N_O in low-density a-InGaZnO4 (5.24 g/cm³) (defect charge state 0, first coordination shell of N: 2 Ga at 1.87 and 1.92 Å, 1 Zn at 1.98 Å) was studied in DFT (r2SCAN) (remark: a learned potential made the glass), where its Bader charge of that N equals -1.15 e.

Within DFT (r2SCAN), the N dopant at the O site of amorphous Ga-Zn-O with cation ratio Ga:Zn = 1:5 (charge state 0, N–Zn bond lengths 1.86, 1.88 and 1.96 Å) (remark: a learned potential made the glass) is found to have a Bader charge of that N of -1.13 e.

Within DFT (r2SCAN), nitrogen substituting for oxygen in amorphous Ga2O3 (charge state 0, N–Ga bond lengths 1.88, 1.89 and 1.92 Å) (remark: a learned potential made the glass) is found to have a Bader charge of that N of -1.17 e.

Within DFT (r2SCAN), the N_O defect in a-In-Ga-Zn-O with a cation ratio of In:Ga:Zn = 2:2:1 (defect charge state 0, first coordination shell of N: 2 Ga at 1.86 and 1.89 Å, 1 In at 2.16 Å) (remark: a learned potential made the glass) is found to have a Bader charge of that N of -1.19 e.